compound	space group	system	functional	C_Q(¹¹⁵In) [MHz]	electric field gradient asymmetry parameter	Voronoi spin population of the atom [electrons]	integrated s spin density inside the atomic PAW sphere [electrons]	N_p↑ − N_p↓ in the atom's PAW sphere [electrons]	d contribution to the site's PAW-sphere spin magnetisation [electrons]
bixbyite In₂O₃	Ia3̄	(Zn(In)–N(O)) defect complex, charge +1, spin 1/2, on the In site with 6 O at a mean 2.19 Å, about C1 symmetry, nucleus: In with 5 O at 2.16 to 2.20 Å and 1 N at 2.27 Å, 2.27 Å from the atom with the most spin	HSE06	127	0.59	-0.001	-0.004	-0.001	0.003